{"compound": "Cu5C2S", "space_group": "P-1, No. 2", "method": "r2SCAN", "heat of formation [eV/atom]": -0.01}
{"compound": "Mg5Si6", "space_group": "C2/m", "system": "no spin", "method": "r2SCAN", "heat of formation [eV/atom]": 0.07}
{"compound": "Ga2SnO3", "space_group": "C2/m, No. 12", "system": "spin polarisation off", "method": "r2SCAN+rVV10", "heat of formation [eV/atom]": -1.75}
{"compound": "alpha-SnO", "system": "spin polarisation off", "method": "r2SCAN+rVV10", "heat of formation [eV/atom]": -1.43, "experiment": "SnO (romarchite, P4/nmm): formation enthalpy = -285.8 kJ/mol"}
{"compound": "AgGa2ZrO6", "space_group": "Pc", "method": "r2SCAN", "heat of formation [eV/atom]": -2.14}
{"compound": "Ga2MoO6", "space_group": "Pbcn, No. 60", "method": "r2SCAN", "heat of formation [eV/atom]": -2.03}
{"compound": "Ba2Mn2OSe2F2", "space_group": "I4/mmm, No. 139", "method": "r2SCAN", "heat of formation [eV/atom]": -2.58}
{"compound": "AgCu2Se2", "space_group": "P21/m, No. 11", "method": "r2SCAN+rVV10", "heat of formation [eV/atom]": -0.13}